Computed values

We ran DFT-r2SCAN on the neutral nitrogen vacancy in Zr<sub>31</sub>CrO<sub>15</sub>N<sub>33</sub> (P1) and found that its change of the net moment by a vacancy is 1 μB.
We ran r2SCAN+rVV10 on a neutral Cu vacancy in Hf5Pt2Cu3In3Sn2 (P63mc) and found that its change of the net moment by a vacancy is 0.00 μB.
When the neutral nitrogen vacancy in Nb<sub>2</sub>BN (Cmcm) is calculated with DFT-r2SCAN, the change of the net moment by a vacancy is 0.00 μB.
We ran r2SCAN+U on a neutral O vacancy in Ba3Fe2O7 (Ccce) and found that its change of the net moment by a vacancy is 2 μB.
When a neutral N vacancy in Li2Mg2Hf3N6 (R-3m) is calculated with DFT-r2SCAN, the change of the net moment by a vacancy is 0.00 μB.
We ran DFT-r2SCAN on the neutral zinc vacancy in ordered ZnSn<sub>0.5</sub>Ge<sub>0.5</sub>As<sub>2</sub> (I-4) and found that its change of the net moment by a vacancy is 0.00 μB.
When the neutral oxygen vacancy in CrLiSiO<sub>4</sub> (P4<sub>1</sub>22) is calculated with r2SCAN+U, the change of the net moment by a vacancy is 0.00 μB.
We ran DFT-r2SCAN on the neutral sulfur vacancy in CuLaBaS<sub>3</sub> (Pnma) and found that its change of the net moment by a vacancy is 0.00 μB.
We ran r2SCAN+rVV10 on the neutral tellurium vacancy in AgY<sub>2</sub>LiTe<sub>4</sub> (P3m1) and found that its change of the net moment by a vacancy is 0.00 μB.
When the neutral iodine vacancy in Sc<sub>2</sub>CoCaSbI<sub>4</sub> (R3m) is calculated with r2SCAN+rVV10, the change of the net moment by a vacancy is 1 μB.
We ran DFT-r2SCAN on the neutral gallium vacancy in ordered Rb<sub>2</sub>Li<sub>2</sub>CuGaSe<sub>2.5</sub>S<sub>1.5</sub> (C2) and found that its change of the net moment by a vacancy is 3 μB.
We ran DFT-r2SCAN on the neutral sulfur vacancy in Tm<sub>5</sub>SiS<sub>5</sub> (C2/m) (remark: 4f moments left out) and found that its change of the net moment by a vacancy is 0.00 μB.
We ran DFT-r2SCAN on the neutral ruthenium vacancy in RuP<sub>2</sub>O<sub>6</sub> (C2/c) and found that its change of the net moment by a vacancy is 2 μB.
We ran r2SCAN+rVV10 on the neutral indium vacancy in GaIn<sub>2</sub>LiSb<sub>2</sub>Te<sub>2</sub> (P-4m2) and found that its change of the net moment by a vacancy is 0.00 μB.
We ran DFT-r2SCAN on a neutral O vacancy in SrZn2(AsO4)2 (P21/c) and found that its change of the net moment by a vacancy is 0.00 μB.
When the neutral oxygen vacancy in Ir<sub>6</sub>Pb<sub>10</sub>O<sub>27</sub> (R3m) is calculated with DFT-r2SCAN, the change of the net moment by a vacancy is 0.00 μB.
When the neutral selenium vacancy in Pd<sub>6</sub>YKSe<sub>8</sub> (Pm-3) is calculated with DFT-r2SCAN, the change of the net moment by a vacancy is 0.00 μB.
We ran DFT-r2SCAN on the neutral oxygen vacancy in GeAs<sub>2</sub>O<sub>7</sub> (P2<sub>1</sub>) and found that its change of the net moment by a vacancy is 0.00 μB.
When the neutral silver vacancy in AgBa<sub>4</sub>AsSe<sub>2</sub> (P4/mmm) is calculated with r2SCAN+rVV10, the change of the net moment by a vacancy is 0.85 μB.
When the neutral iridium vacancy in Ga<sub>16</sub>Ir<sub>15</sub> (Fm-3m) is calculated with DFT-r2SCAN, the change of the net moment by a vacancy is 0.00 μB.
We ran PBE0 on the neutral oxygen vacancy in MnCaSiO<sub>5</sub> (C2/c) and found that its change of the net moment by a vacancy is 0.00 μB.
When the neutral cobalt vacancy in ZnPt<sub>2</sub>Co (P4/mmm) is calculated with DFT-r2SCAN, the change of the net moment by a vacancy is -2.43 μB.
When the neutral iridium vacancy in GaIr<sub>2</sub> (P4/mmm) is calculated with DFT-r2SCAN, the change of the net moment by a vacancy is 0.00 μB.
When the neutral tin vacancy in Sn<sub>8</sub>Pd<sub>4</sub>Ni<sub>4</sub>Zr<sub>7</sub>Sc (Imm2) is calculated with DFT-r2SCAN, the change of the net moment by a vacancy is 0.00 μB.
When the neutral nitrogen vacancy in Mo<sub>36</sub>N<sub>19</sub> (C2/m) is calculated with DFT-r2SCAN, the change of the net moment by a vacancy is 0.00 μB.
When a neutral Ni vacancy in LiHf3NiPd2AlSn2 (Imm2) is calculated with DFT-r2SCAN, the change of the net moment by a vacancy is 0.00 μB.
When the neutral niobium vacancy in Nb<sub>4</sub>AlN<sub>5</sub> (P6<sub>3</sub>/mmc) is calculated with DFT-r2SCAN, the change of the net moment by a vacancy is 0.00 μB.
When the neutral oxygen vacancy in silver aluminium oxide (P6<sub>3</sub>/mmc) is calculated with DFT-r2SCAN, the change of the net moment by a vacancy is 0.00 μB.
We ran DFT-r2SCAN on the neutral nitrogen vacancy in VMn<sub>4</sub>N<sub>5</sub> (I-4) and found that its change of the net moment by a vacancy is 0.86 μB.
We ran DFT-r2SCAN on the neutral oxygen vacancy in RuAl<sub>3</sub>O<sub>6</sub> (R3) and found that its change of the net moment by a vacancy is 0.00 μB.
When the neutral oxygen vacancy in Ta<sub>3</sub>Ru<sub>2</sub>O<sub>10</sub> (P2<sub>1</sub>/c) is calculated with DFT-r2SCAN, the change of the net moment by a vacancy is 0.00 μB.
When the neutral zinc vacancy in Be<sub>2</sub>Zn<sub>25</sub>S<sub>26</sub> (Imm2) is calculated with DFT-r2SCAN, the change of the net moment by a vacancy is 0.00 μB.